Simulation summary

Rh₂IrS₄ in C2/m, no. 12 was studied in r2SCAN+rVV10, where its crystal density equals 7.78 g/cc, its formation energy with respect to competing phases equals 153 meV/atom, its cohesive energy per atom equals 4.95 eV per atom and its DOS(E_F) equals 0.47 per eV per atom.
Rb₃Ga₁₃As₁₀ in Pm3̄, no. 200 was studied in r2SCAN+rVV10, where its crystal density equals 5.13 g/cc, its formation energy with respect to competing phases equals 58 meV/atom and its cohesive energy per atom equals 3.17 eV per atom.
Within r2SCAN+rVV10, Hg2Cd3SeS4 in I-4m2 is found to have a crystal density of 6.06 g/cc, a formation energy with respect to competing phases of 20 meV/atom and a cohesive energy per atom of 2.60 eV per atom.
Within r²SCAN, HoWO₄Cl in P4/nmm, no. 129 is found to have a crystal density of 5.25 g/cc and a formation energy with respect to competing phases of 23 meV/atom.
TiGe₂O₆ in Cc, no. 9 was studied in r²SCAN, where its crystal density equals 3.66 g/cc, its formation energy with respect to competing phases equals 90 meV/atom and its cohesive energy per atom equals 5.51 eV per atom.
Within PBEsol, K₂MgAu₉ in Pmm2, no. 25 is found to have a crystal density of 12.42 g/cc, a formation energy with respect to competing phases of 41 meV/atom and a DOS(E_F) of 0.26 per eV per atom.
Within r²SCAN, Sr₃Pd₂ in P6₃/mmc, no. 194 is found to have a crystal density of 4.94 g/cc, a cohesive energy per atom of 3.20 eV per atom and a DOS(E_F) of 0.272 per eV per atom.
FeGe₁₆Si₆O₄₄(PO₄) in P1, no. 1 was studied in r²SCAN, where its crystal density equals 3.79 g/cc, its formation energy with respect to competing phases equals 69 meV/atom and its cohesive energy per atom equals 5.33 eV per atom.
Within r²SCAN, BaLaTi₂N₄ in P4/nmm, no. 129 is found to have a crystal density of 5.86 g/cc, a formation energy with respect to competing phases of 36 meV/atom, a cohesive energy per atom of 5.90 eV per atom and a DOS(E_F) of 0.22 per eV per atom.
Experiment gives SnTaS2 (P63/mmc) a density of 7.31 g/cm³ (density from cell, neutron powder diffraction). SnTaS2 in P63/mmc was studied in r2SCAN+rVV10, where its crystal density equals 7.29 g/cc, its formation energy with respect to competing phases equals -19 meV/atom, its cohesive energy per atom equals 5.46 eV per atom and its DOS(E_F) equals 0.24 per eV per atom.
LaBe₂PN₄ in P3₁21, no. 152 was studied in r²SCAN, where its crystal density equals 4.92 g/cc, its formation energy with respect to competing phases equals 71 meV/atom and its cohesive energy per atom equals 5.45 eV per atom.
Within r²SCAN, Mg35Se in Cm is found to have a crystal density of 1.90 g/cc, a formation energy with respect to competing phases of 63 meV/atom, a cohesive energy per atom of 1.76 eV per atom and a DOS(E_F) of 0.39 per eV per atom.